According to HSE06, BaPtSnGe2 (space group I4mm) has a calculated band gap of 0.00 eV.

At the SG4 level, W5TaTi2 (space group C2/m) (+4.5% (001) biaxial strain) shows a density of states within about 0.2 eV of the Fermi level of 0.823 states/eV per atom, an energy relative to the unstrained cell of 60.24 meV/atom and a mean in-plane stress, positive in tension of 14.13 GPa.

According to r2SCAN-L, V3Si2Ge4 (space group C2) has a calculated band gap of 0.00 eV.

At the PBEsol level, BiCs2OF5 (space group I4mm) (keeping the Cs2VOF5 lattice) shows a lowest optical phonon at the zone centre (negative if imaginary) of 65.10 cm⁻¹, a mean electronic relative permittivity of 2.542, a long-wavelength refractive index (mean over directions) of 1.595 and a birefringence (extraordinary less ordinary index) of 0.029.